- SrMgZnF6 (space group No. 149), ε_biax = +0.5% in the (0001) plane: PET-MAD-S 1.6+D3(BJ) (machine-learned potential) ΔE vs. the undeformed cell 0.234 meV/atom, average of the two in-plane principal stresses (tension taken as positive) 0.547 GPa